DFT results

## SnSb3 [No. 166], Pb substitutional on Sb, substituted fraction x = 1/24
MACE-MPA-0 (machine-learned potential) results
substitution energy: 0.22 eV